LDA (VWN) predicts that AgMg₅ (R32) (at the lattice parameters of Mg₅In) has a DOS within ~0.2 eV of E_F of 0.344 states/eV per atom.